Calculated properties

Within hybrid DFT (HSE06), orthorhombic Sr3Fe2O5 (Immm, orthorhombic) is found to have a formation energy per atom of -2.34 eV per atom.

cubic Gd3Ga5O12 (Ia-3d, cubic) was studied in r2SCAN (on a learned potential's structures, which DFT didn't relax again where its forces were small, with any size correction from that potential's own relaxations), where its diffusion barrier of interstitial copper along the most favourable path equals 0.273 eV.

Interstitial Co in tetragonal Ag2HgSiTe4 (I-42m, tetragonal) was studied in the study of a defect (r2SCAN, against HSE06's band edges), where its defect formation enthalpy at mid-gap EF under the growth conditions most favourable to the defect equals 1.79 eV and its energy to form the interstitial from its elemental reservoir at a mid-gap Fermi level equals 1.16 eV.

Within r2SCANh, monoclinic Ag2Ga2TeS3 (C2, monoclinic) is found to have a net magnetization of 0.00 μ_B/atom.

triclinic Lu4Zr3O12 (P-1, triclinic) was studied in hybrid DFT (HSE06), where its calculated direct band gap equals 5.96 eV and its calculated SOC-corrected band gap equals 5.82 eV.

Within DFT (r2SCAN), tetragonal NdRuGe (P4/nmm, tetragonal) (remark: 4f moments left out) is found to have a net magnetization of 0.00 μ_B/atom.

Within DFT (r2SCAN), the (101) surface of TiCuAl2 (P4/mmm) is found to have a specific surface energy of 2.06 J/m^2.

Within r2SCAN+U, the (012) surface plane of monoclinic La2FeGaO6 (P21/c, monoclinic) is found to have a specific surface energy of 1.32 J/m^2.

trigonal LaAuZnAs2 (P3m1, trigonal) was studied in DFT (r2SCAN), where its V/N equals 22.8 Å³ per atom.

orthorhombic ZnBe2Te3 (Imm2, orthorhombic) was studied in r2SCAN+rVV10, where its shear modulus μ equals 36 GPa and its Young's modulus (Y) equals 89 GPa.

hexagonal Ti3V2Ge3 (P63/mcm, hexagonal) was studied in r2SCAN+rVV10, where its elongation of the Wulff shape equals 1, its flatness of the Wulff polyhedron equals 1.09, its area fraction of the dominant facet family in the Wulff shape equals 32 %, its Wulff-averaged surface energy equals 2.36 J/m^2, its ΔEf (5 nm particle) equals -0.431 eV per atom and its degree of sphericity of the equilibrium crystal habit equals 0.97.

Within hybrid DFT (HSE06), Li3Zn3Ge6O16 (P21) is found to have a calculated band-gap energy of 0.00 eV.

eulytine (Bi4Si3O12) was studied in DFT (r2SCAN), where its shear modulus μ equals 56 GPa and its Young's modulus (Y) equals 130 GPa.

Within hybrid DFT (HSE06), Cu2HgGeTeSe3 (Cm) is found to have a net magnetization of 0.00 μ_B/atom.

rhombohedral GdMg3Ni8 (R3m, rhombohedral) was studied in DFT (r2SCAN), where its net magnetization equals 0.43 μ_B/atom.

trigonal CdSnTeO6 (P312, trigonal) was studied in hybrid DFT (HSE06), where its V/N equals 13.0 Å³ per atom.

Ti2WRh9 (R3m) was studied in DFT (r2SCAN), where its bulk modulus B0 equals 271 GPa.

The (201) surface plane of orthorhombic TaNb3C4 (Cmmm, orthorhombic) was studied in DFT (r2SCAN), where its specific surface energy equals 1.60 J/m^2.

Within r2SCAN+rVV10, beta-ZrNBr is found to have a formation energy per atom of -1.94 eV per atom.

Within DFT (r2SCAN), the (111) surface plane of tetragonal ScMn2Pt9 (P4/mmm, tetragonal) is found to have a specific surface energy of 2.06 J/m^2.

Within r2SCAN (on a learned potential's structures, which DFT didn't relax again where its forces were small, with any size correction from that potential's own relaxations), monoclinic Ca2Sn3O8 (C2/m, monoclinic) (ion: O, by: vacancy, directions: 1) is found to have an Em(V_O) along the lowest-barrier path of 0.95 eV.

monoclinic Na3BiNi2O6 (C2/m, monoclinic) was studied in r2SCAN+U, where its formation energy per atom equals -1.51 eV per atom.

rhombohedral Mg3MoO6 (R3, rhombohedral) was studied in hybrid DFT (HSE06), where its calculated direct band gap equals 4.02 eV and its calculated SOC-corrected band gap equals 3.83 eV.

rhombohedral Cd3Al2Se6 (R3, rhombohedral) was studied in r2SCAN+rVV10, where its formation energy per atom equals -0.83 eV per atom.